compound & space group & case & theory & remark & result & measured \\
\hline
monoclinic CrVLi$_{2}$O$_{4}$ & C2/m, no. 12 & -1.5% [001] uniaxial strain & DFT (PBE) & - & longest center-to-vertex distance in the O coordination polyhedron 2.136 angstrom; average Poisson strain 0.299 % & - \\
tetragonal AuFeV$_{2}$ & P4/mmm, no. 123 & - & PET-OMat-S (machine-learned potential) & without LO-TO splitting & top zone-centre optical mode 256 cm⁻¹ & - \\
cubic WO$_{3}$ (tungstic oxide) & Pm-3m, no. 221 & [001] axis strained by -4.5%, remaining dimensions unchanged & SevenNet-l3i5 (machine-learned potential) & - & strain energy per atom 61.87 meV per atom; applied uniaxial stress (σ > 0 for tension) -32.70 GPa & - \\
orthorhombic ordered Sn$_{0.5}$Ge$_{0.5}$O$_{2}$ & Pmn2$_{1}$, no. 31 & +4.5% [100] uniaxial strain & DFT-LDA & - & calculated energy gap 0.64 eV & - \\
CdMgSSe & P3m1 & - & DFT (PBE) & - & electron effective mass m* 0.16 m₀ & - \\
trigonal Ga$_{5}$InN$_{5}$Sb & P3m1, no. 156 & - & MACE-MPA-0 (machine-learned potential) & - & min. optical phonon freq. at Γ (imag. as negative) 25.87 cm⁻¹ & - \\
rhombohedral AgLaO$_{2}$ & R-3m, no. 166 & at 10 GPa & HSE06+D3(BJ) & - & calculated energy gap 4.14 eV & - \\
ε-titanium dihydride & I4/mmm, no. 139 & (110)-plane biaxial strain: +0.5% & DFT (PBEsol) & without LO-TO splitting & top zone-centre optical mode 1369 cm⁻¹ & - \\
tetragonal PbSrCs$_{2}$Cl$_{6}$ & P4/mmm, no. 123 & using the Cs$_{2}$BaPbCl$_{6}$ cell parameters & DFT (PBE) & - & average distance from each atom to its closest neighbor 3.187 angstrom; mean distance d$_{avg}$ of the 6 nearest atoms from the Sr site 2.952 angstrom & - \\
c-hafnium dioxide & - & - & GW (G0W0@LDA) & - & calculated direct gap E$_{g}$,dir 5.531 eV & HfO2 (phase not stated): smallest direct gap = 5.9 eV \\
Mo2ZrSe6 & - & sheet & DFT (PBEsol) & - & ΔE$_{f}$ -0.76 eV/atom & - \\
AlBN2 & P-4m2 & -3.6% biaxial strain in the (001) plane, other dimensions held & DFT-LDA & - & average distance from each atom to its closest neighbor 1.639 angstrom; distance from aluminum to the closest atom in its first coordination shell 1.797 angstrom; longest center-to-vertex distance in the Al coordination polyhedron 1.797 angstrom & - \\
cubic MnTiCa$_{2}$O$_{6}$ & Fm-3m, no. 225 & - & DFT (PBEsol) & not the ground state & bulk modulus 196 GPa & - \\
orthorhombic Se (elemental selenium) & Pbam, no. 55 & - & r²SCAN+D3(BJ) & doubtful & average v$_{F}$ 11.53 10⁵ m/s & - \\
cubic InB$_{3}$Sb$_{4}$ & P-43m, no. 215 & - & vdW-DF-cx & doubtful & Vickers hardness (empirical model) 6.201 GPa; polycrystalline P-wave velocity 4.740 km/s; polycrystalline transverse sound velocity 2.637 km/s; Debye temperature from elastic constants 310.7 K & - \\
tetragonal TaTiO$_{4}$ & I-4m2, no. 119 & +1% [100] uniaxial strain & revPBE & - & net spin moment 0.13 μB per atom & - \\
hexagonal AlInO$_{3}$ & P6$_{3}$/mmc, no. 194 & at 4.5 GPa & DFT (PBEsol) & without LO-TO splitting & top zone-centre optical mode 786 cm⁻¹ & - \\
monoclinic AlIn$_{3}$P$_{2}$As$_{2}$ & Cm, no. 8 & - & HSE06@PBE & - & calculated energy gap 1.32 eV & - \\
Ga3AlN4 & Cm & +1.2% uniaxial strain along [001] & GFN1-xTB (tight binding) & - & V/N 12.9 Å3/atom & - \\
trigonal GeBi$_{3}$SbTe$_{7}$ & P3m1, no. 156 & at 1 GPa & HSE06 hybrid DFT & doubtful: the step to a band edge, which was taken from another method's bands, may not hold here & calculated energy gap 0.53 eV & - \\
ZrNbS$_{2}$Te$_{2}$ & - & free-standing 2D crystal, in-plane strain: +1.2%, biaxial & r²SCAN+rVV10 & - & work function 4.93 eV & - \\
tetragonal Hg$_{6}$S$_{5}$Se & P-4m2, no. 115 & - & Stillinger-Weber (force field) & - & bulk modulus 65 GPa & - \\
laurionite (HPbOCl) & - & +2.25% shear, axes [001] and [010] & rev-vdW-DF2 & - & calculated energy gap 3.30 eV & - \\
layered lithium cobaltate & R-3m, no. 166 & +4.5% [0001] uniaxial strain & GLLB-SC & - & calculated direct gap E$_{g}$,dir 2.613 eV & - \\